Calculated properties

We ran HSE06 ΔSCF on r2SCAN geometries on a vacancy–N defect pair (Va$_{O}$–N$_{O}$) in baddeleyite (zirconia) (charge +1, on the O site with 3 Zr at 2.05 to 2.16 Å and the O site with 4 Zr at 2.15 to 2.27 Å, atom: Zr with 5 O at 2.06 to 2.27 Å and 1 N at 2.08 Å, 2.1 Å from the defect) (remark: such values missed their lab check, which had only other elements) and found that its Zr 3d binding energy shift with respect to the pristine bulk is -0.31 eV.